Calculated properties

compound	functional	remark	heat of reaction at 298 K (ΔH, negative if exothermic) [kJ mol⁻¹]
gas-phase reaction Sn(NiPr2)4 → SnH(NiPr2)3 + iPrN=CMe2	r²SCAN-D4//PBE0-D3(BJ)	not checked against measurements	18.7